Crystal  Space group  System  Functional  Remark  Surface formation energy [J/m²]
LiBaSr2Sc2GaAs2O5  Cmme  (131) surface  r²SCAN  -  0.91
cubic Cs2Hg3Sn2  #199  (211) slab  r²SCAN  may be polar  0.29
BaSO4  Cmcm  (112) surface  r²SCAN  perhaps lowered by a distortion  0.43
trigonal Fe8Nb3Zr  #156  (10-12) slab  r²SCAN  -  2.64
hexagonal AsF5  #194  (0001) slab  r²SCAN+rVV10  -  0.15
lacunar spinel GaNb4S8  -  (100) slab  r²SCAN  -  0.40
cubic Cu4Se4V  #215  (311) slab  r²SCAN  -  0.44
tetragonal AlFe2Ir4Zn  #123  (001) slab  r²SCAN  -  2.73
cubic Be3Si20Sr4  #223  (110) slab  r²SCAN  -  1.04
tetragonal AlO4P  #84  (123) slab  r²SCAN  -  0.45
monoclinic CuFeGe2Y  #11  (10-1) slab  GGA-PBEsol  -  1.56
C14 Fe2Hf  -  (10-10) slab  r²SCAN  -  2.52
cubic ordered CdTe0.875Se0.125  #216  (331) slab  r²SCAN+rVV10  -  0.47
CuAl  P213  (100) surface  GGA-PBEsol  -  1.13
monoclinic F6LaRb3  #14  (001) slab  r²SCAN  -  0.28
CdBr2Cl3  P-1  (01-1) surface  r²SCAN+rVV10  -  0.17
trigonal Fe6GaIn3MnO18Ti  #143  (10-14) slab  r²SCAN+U  -  1.38
tetragonal Cu2K2Te4Ti  #132  (100) slab  r²SCAN  -  0.35
L12 GeNi3  -  (110) slab  r²SCAN  -  2.15
ZnGe2(NH3)2(CH3)2SeS3  P1  (100) surface  r²SCAN  may be polar  0.18
rhombohedral FeMnO3  #146  (10-14) slab  r²SCAN  -  1.07
monoclinic MnO8Tc3  #12  (11-1) slab  r²SCAN  -  1.55
tetragonal Al4Fe3Rh  #139  (101) slab  r²SCAN  -  1.87
tetragonal Cs2Te  #122  (001) slab  r²SCAN+rVV10  -  0.21
Mn8Cu3Ga5  P4/mmm  (100) surface  r²SCAN  -  1.66
tetragonal GaLiS2  #122  (211) slab  r²SCAN  -  0.69
Cr4Pd  I4/mmm  (103) surface  r²SCAN+rVV10  -  2.35
K2CuTiO4  P-4n2  (110) surface  r²SCAN+rVV10  may be polar  0.63
monoclinic BK3Se3  #11  (10-1) slab  r²SCAN+rVV10  -  0.31
monoclinic Ni2Pd11Sb2  #12  (001) slab  r²SCAN  -  1.26
ZrReSi  Pnma  (210) surface  r²SCAN  -  1.91
hexagonal BBeNb  #187  (10-12) slab  r²SCAN  -  3.68